DFT results

Calculations on amorphous indium gallium oxide (In:Ga = 3:1) with self-trapped holes forming a peroxide defect of charge +2 (within a few Å of a VBM O site (initial bond lengths: O–Ga 1.81 Å, O–In 2.08 and 2.09 Å), E$_{F}$ = E$_{CBM}$, vs. defect-free film) with hybrid DFT (HSE06) (remark: a learned potential made the glass; not checked against measurements, and a related check on crystals missed; one site in one model) yield a defect formation energy, q = +2 of 2.58 eV.
With TASK on r²SCAN geometries, we obtain for InGaZnO4 (R3m) with Al on 6.25% of the Zn sites (7.7×10²⁰ cm⁻³) (crystal with Ga and Zn in separate layers, periodic array of neutral dopants, at the undoped r2SCAN lattice, no spin-orbit coupling) (remark: not checked against measurements) a ratio of free-electron concentration to dopant concentration of 1.
Calculations on Er-substituted polar orthorhombic ZrO$_{2}$ with Er on 6.25% of cation sites and 1.56% of the O sites vacant to compensate it ((111) growth plane, 0% biaxial strain, disorder represented by a single quasi-random Zr$_{30}$Er$_{2}$O$_{63}$ supercell) with DFT (r2SCAN) (remark: not checked against measurements) yield an a-axis lattice parameter of 5.290 Å, a lattice constant b of 5.087 Å and a unit-cell edge c of 5.130 Å.
With DFT-PBEsol, we obtain for Ga migration by the vacancy mechanism in C54 TiSi2 [Fddd] (path: the lowest for long-range travel along one line, on Ti's site, paired with a vacancy of Ti) (remark: not checked against measurements) a diffusion barrier of 3.81 eV, a migration volume ΔV$_{m}$ = ∂E$_{m}$/∂P of 10.6 Å^3, a strain derivative of the migration barrier for biaxial strain in the (001) plane (tensile positive) of -141 meV/% and a strain derivative of the migration barrier for uniaxial stress along [100] (tensile strain positive) of -18 meV/%.
Calculations on a shorted FeCAP made of (111)-oriented Pca21 Hf$_{0.5}$Zr$_{0.5}$O$_{2}$ and Ru(0001) electrodes (6 cation planes thick, ordered alloy, hcp Ru strained to fit the film, abrupt single-domain model, polarization counted from cubic fluorite, with Nb in place of all the outermost cations and 1/2 O added for each outermost cation at its top interface, polarized toward the top interface) with HSE06 band edges on the r²SCAN+rVV10 line-up (remark: this method missed its lab check; the film became distorted at an interface) yield an electron Schottky barrier height with polarization pointing away from the interface of 2.35 eV, a Φ$_{n}$ (P pointing toward the interface) of 2.21 eV, a hole Schottky barrier height with polarization pointing away from the interface of 3.46 eV and a φ$_{Bp}$ at the interface where P points from the film into the electrode of 3.60 eV.
Calculations on the surface reaction RuO(Me-amd)(ads) → Ru(Me-amd)(ads) + O(ads) on Ru(10-11) (Me-amd: N,N'-dimethylacetamidinate) with rev-vdW-DF2 yield a breaking Ru-O bond distance at the TS of 2.62 Å, an imaginary frequency of the transition state (magnitude, rigid slab) of 132 cm⁻¹, a transition-state net Bader charge of the adsorbate of -1.34 e and a zero-point energy correction to the forward activation energy of -0.02 eV.
With RPBE, we obtain for interstitial P in NiSi [Pnma] (remark: not checked against measurements; a host atom left its site as it relaxed) an E$_{f}$ − E$_{f}$,min for P sites, Ni-rich limit bounded by zero native defect formation energy of 4.44 eV, an E$_{f}$ − E$_{f}$,min for P sites, Si-rich limit bounded by zero native defect formation energy of 2.60 eV and a formation energy above that of the most favorable P site, for chemical potentials at the middle of their allowed range of 3.50 eV.
With r²SCAN+rVV10//rev-vdW-DF2, we obtain for the surface reaction SiCl$_{2}$CH$_{3}$_ads → CH$_{3}$_ads + SiCl$_{2}$_ads over Mo(110) (remark: not checked against measurements) an energy change of the surface reaction, each species adsorbed on its own of 0.00 eV.
With r²SCAN with HSE06 band edges, we obtain for Sn$_\text{In}$ in ordered In$_{0.125}$Al$_{0.875}$N [Cm] (ordered compound, μ$_{i}$ set to the pure elements) (remark: not checked against measurements) a formation energy with the Fermi level at midgap of 0.06 eV and a stable charge state q at midgap E$_{F}$ of 1 e.
With DFT (r2SCAN), we obtain for an O atom (bonded to 2 In and 2 Ga; 2.91 Å from the defect) at interstitial H (charge -1; as a hydroxyl; nearest metals Ga at 2.4 Å, Ga at 2.4 Å, Ga at 2.6 Å, In at 2.9 Å and In at 3.1 Å) in amorphous In-Ga-O with In:Ga = 1:1 (remark: not checked against measurements; a learned potential made the glass; it may ionize in a larger cell; metals trap two of the electrons, and in HSE06 such forms are almost never as stable as charge +1; includes a lasting rearrangement of the glass; without the cell's charged background, about 0.2 eV higher per unit of positive charge; with the core hole its sign may differ) an initial-state O 1s core-level binding energy shift relative to the O average in the defect-free film of -0.33 eV and an initial-state O 1s core-level binding energy shift relative to the same atom in the defect-free structure of -0.44 eV.
Calculations on the reactant complex of the gas-phase oxidative addition Ru(C2H5)Cp(CO) + Si2H6 → Ru(C2H5)(SiH3)2Cp(CO) (singlet state) with ωB97M-V//ωB97X-D3(BJ) (remark: not checked against measurements) yield a H − H(separated reactants) at 298 K of -95.3 kJ/mol.
Calculations on the aqueous-phase complexation reaction TaO(OH)$_{3}$(H$_{2}$O)$_{2}$ + C$_{5}$H$_{8}$O$_{2}$ ⇌ Ta(C$_{5}$H$_{7}$O$_{2}$)(OH)$_{4}$ + 2 H$_{2}$O (ligand, in any protonation state: acetylacetonate) with PBE0-D3(BJ)/SMD//B3LYP-D4 with no outer waters (remark: not checked against measurements, and ωB97M-V/SMD's mean absolute error on binding constants is 8.1 log units) yield a decimal logarithm of the equilibrium constant K at 25 °C of 9.7.
With ωB97X-D3(BJ), we obtain for the transition state of the gas-phase reaction MoH2Cp2 + SiH3OH → MoH(OSiH3)Cp2 + H2 (singlet path; second reactant: a molecular model of a lone silanol, in its smallest model; surface modeled: silica) a H–H distance of the bond being formed of 0.81 Å and a Mayer bond order of the forming H-H bond of 0.74.
Calculations on the dissociation of adsorbed MoNBr into adsorbed MoBr and N on Mo/N-terminated β-Mo$_{2}$N(001) with RPBE//rev-vdW-DF2 (remark: this method puts whole depositions too far uphill) yield an energy change of the surface reaction, each species adsorbed on its own of 0.47 eV.
Calculations on the reaction O-H* + SiH3(NiPr2) → O-SiH3* + HNiPr2 (first ligand exchange) on Ge(100)-(2×1) with 0.5 ML OH and 0.5 ML H, one of each per dimer, every OH on the same side of the dimer row (1.28 nm² slab cell) with ωB97M-V//r²SCAN+rVV10 (remark: r2SCAN+rVV10 missed its lab check on barriers; a higher saddle may lie on the way; the by-product is still bonded) yield a backward barrier from the adsorbed products of 0.42 eV.
With hybrid DFT (HSE06), we obtain for H_i point defect near the interface of a-HfO$_{2}$ on a-SiO$_{2}$ (host a-SiO$_{2}$, depth from interface 2: 0.7 Å, bonded neighbors: 1 O at q = +1, 1 Hf at q = -1) (remark: one site in one model; its depth differs with its charge; this method missed its lab check) an E$_{t}$ − E$_{v}$ (+1/-1), a-HfO$_{2}$ of 3.79 eV, a thermodynamic transition level (+1/-1), energy below the conduction band minimum of amorphous HfO$_{2}$ of 1.77 eV, an E$_{t}$ − E$_{v}$ (+1/-1), a-SiO$_{2}$ of 4.26 eV and a thermodynamic transition level (+1/-1), energy below the conduction band minimum of amorphous SiO$_{2}$ of 3.21 eV.
With PBE0-D3(BJ)//ωB97X-D3(BJ), we obtain for the product complex of the gas-phase silylation Rh(CH2CHCHCH2)Cp + SiH4 → Rh(CH2CHCHCH2)(SiH3) + CpH (singlet state) (remark: not checked against measurements) a H − H(separated reactants) at 298 K of -9.6 kJ/mol.
Calculations on O$_\text{i}$ in hexagonal lanthanum oxide (charge +1, spin 1/2, about Ci symmetry, nucleus: La with 7 O at 2.37 to 2.75 Å, 4.11 Å from the atom with the most spin, mean of 2 alike) with hybrid DFT (HSE06) (remark: this charge is never the stable one; the isotropic part lacks core polarization) yield a lanthanum-139 principal hyperfine constant closest to zero of 0.56 MHz, a lanthanum-139 principal hyperfine constant A$_{2}$ (second largest in magnitude) of 0.76 MHz and a principal ¹³⁹La hyperfine coupling of largest magnitude of 2.06 MHz.
Calculations on oxygen diffusing interstitially in pentatitanium trisilicide [P6$_{3}$/mcm] (at the top of the highest barrier on the 3D diffusion pathway, 2 Si and 3 Ti neighboring O) with DFT (r2SCAN) yield a nearest O–Si separation of 1.74 Å, a nearest O–Ti separation of 1.98 Å, a distance from O to the nearest ideal Si lattice site of 1.24 Å and a jump length of O of 1.97 Å.
With ωB97M-V//ωB97X-D3(BJ), we obtain for the gas-phase dissociative electron attachment e⁻ + SnH(OH)2 → SnH(OH) + OH⁻ (remark: not checked against measurements) a thermochemical threshold at 0 K of 0.65 eV.
Calculations on Li$_\text{Mg}$ in magnesium oxide [Fm-3m] (q = -1) with DFT-PBEsol yield a radial distance R of the 6 nearest O atoms from Li of 2.16 Å and a Li–O bond-stretching force constant (6 nearest O neighbours) of -0.6 eV/Å².
Calculations on Al$_\text{In}$ in bixbyite indium oxide [Ia-3] (6-fold O-coordinated In site, mean distance 2.18 Å, total magnetic moment 1 μB for q = +1 and 0 μB for q = 0, metastable configuration for q = +1) with HISS (remark: such values missed their lab check) yield an effective harmonic phonon energy of the q = +1 potential energy curve in the +1/0 configuration coordinate diagram of 29 meV, a Franck–Condon shift d$_{FC}$ in charge state 0, from the geometry of charge state +1 of 1.49 eV, a HR factor, q = 0, starting at the q = +1 geometry of 39, an effective harmonic phonon energy of the q = 0 potential energy curve in the +1/0 configuration coordinate diagram of 35 meV and a PL FWHM (0 K, electron capture, initial charge +1) of 0.55 eV.
Calculations on the reaction O-H* + GaEt3 → O-GaEt2* + C2H6 (first ligand exchange) on α-cristobalite SiO$_{2}$(101) with single silanols (one OH per surface Si) at 4.9 per nm² (1.63 nm² slab cell) with r²SCAN+rVV10 yield a zero-point energy correction to the activation energy from the adsorbed state of -0.12 eV, a zero-point vibrational energy (ZPVE) correction to the TS energy, relative to the separated reactants of -0.07 eV, a ZPE shift of the initial-state adsorption energy (before reaction) of 0.04 eV and a ZPE correction to the reaction energy, separated reactants → separated products of 0.02 eV.
Calculations on H atom elimination from AlH(SiH$_{3}$) upon gas-phase electron capture to leave the Al(SiH$_{3}$)⁻ anion with ωB97M-V//ωB97X-D3(BJ) (remark: not checked against measurements) yield a thermochemical threshold at 0 K of 1.47 eV.
Calculations on the reaction Al(CH3CH(CH2)CH3)2(CH3)* → Al(CH3CH(CH2)CH3)2* + CH3* on Al-terminated Al3Ti(110) with harmonic transition-state theory on RPBE//rev-vdW-DF2 (remark: no saddle, as the path falls straight to the products; further bonds break past the saddle) yield a log10 of the reverse rate constant in s⁻¹ at 300 °C, per site at unit coverages of 6.2 and a log10 of the reaction probability per incident gas molecule at 300 °C of -10.8.
Calculations on interstitial N in HfZrO4 [Pc] (polar orthorhombic phase, Hf and Zr in alternate (001) planes, charge 0, spin 1/2, about C1 symmetry, nucleus: Hf with 6 O at 2.06 to 2.24 Å and 1 N at 2.11 Å, 2.11 Å from the atom with the most spin) with PBEsol on HSE06 geometries yield a net unpaired spin inside the atomic Voronoi polyhedron of 0.008 electrons.
Calculations on the electron-induced dipolar dissociation of gaseous ScBr$_{2}$(NH$_{2}$) into Br⁻ and ScBr(NH$_{2}$)⁺ with PBE0-D3(BJ)//ωB97X-D3(BJ) (remark: not checked against measurements) yield a thermochemical threshold at 0 K of 7.74 eV.
With ωB97M-V/C-PCM//B3LYP-D4, we obtain for the reaction of SiF(NH$_{2}$)$_{3}$ with H$_{2}$O in water to give NH$_{3}$ and SiF(OH)(NH$_{2}$)$_{2}$ (undissociated species, c = 1 mol/L, pure H2O as implicit solvent only) (remark: checked against only a few measurements) a free energy of reaction ΔG$_{r}$ (T = 25 °C) of -52.4 kJ/mol.
With rev-vdW-DF2, we obtain for Br atom transfer from adsorbed MoOBr$_{4}$ to the Si-terminated (112) surface of tetragonal MoSi$_{2}$, leaving MoOBr$_{3}$* (remark: further bonds break past the saddle) a breaking Mo-Br bond distance at the TS of 3.03 Å, an imaginary frequency of the transition state (magnitude, rigid slab) of 43 cm⁻¹, a transition-state net Bader charge of the adsorbate of -2.11 e and a zero-point energy correction to the forward activation energy of -0.01 eV.
With DFT (r2SCAN), we obtain for AlN with dual cation substitution by Mg (16.7%) and Ta (8.33%) in the layered-hexagonal (h-BN-type) phase, layers held planar (wz (0001) in-plane lattice, ε$_{∥}$ = +3%, 1 SQS, Al$_{36}$Mg$_{8}$Ta$_{4}$N$_{48}$) (remark: not checked against measurements) an a-axis lattice parameter of 3.279 Å and a unit-cell edge c of 4.303 Å.
With RPBE//rev-vdW-DF2, we obtain for the HI adsorbate on the Al/Sc-terminated Al$_{3}$Sc(111) facet (remark: the same calculation in rev-vdW-DF2 missed its lab check on binding energies) a Gibbs free energy change on adsorption (harmonic) at 200 °C and 10 Pa of 0.94 eV, a Gibbs free energy change on adsorption (harmonic) at 300 °C and 10 Pa of 1.15 eV and a Gibbs free energy change on adsorption (harmonic) at 400 °C and 10 Pa of 1.36 eV.
Calculations on a ligand-exchange intermediate for YCl$_{3}$(g) + AlH$_{3}$(g) → YHCl$_{2}$(g) + AlH$_{2}$Cl(g) (2S+1 = 1, both reactant-side and product-side bonds present) with PW6B95-D3(BJ)//ωB97X-D3(BJ) (remark: not checked against measurements) yield a H − H(separated reactants) at 298 K of -150.7 kJ/mol.